Simulation summary

| Crystal | Symmetry | System | Method | Remark | Result |
|---|---|---|---|---|---|
| Fe2SSe | - | two-dimensional (2D) nanosheet, -1.5% uniaxial strain along a shortest lattice vector | PBEsol | doubtful | shortest distance from Fe to its first shell of neighbours 2.140 Å |
| Fe2Ni | C2/m | - | PBEsol | - | shortest distance from Fe to its first shell of neighbours 2.447 Å; longest distance from Fe to its first shell of neighbours 2.557 Å |
| Ru2FeNi | No. 12 | - | PBEsol | - | shortest distance from Fe to its first shell of neighbours 2.543 Å; longest distance from Fe to its first shell of neighbours 2.605 Å |
| LuFe2O4 | No. 12 | - | PBE | - | shortest distance from Fe to its first shell of neighbours 1.950 Å; longest distance from Fe to its first shell of neighbours 2.200 Å |